Calculated properties

CaCu4Cd (F-43m)
functional: rSCAN
electronic density of states near the Fermi level (within about 0.2 eV): 0.546 states/eV per atom

ScYS3 (R3c)
functional: DFT (PBEsol)
atomic volume: 22.4 Å³/atom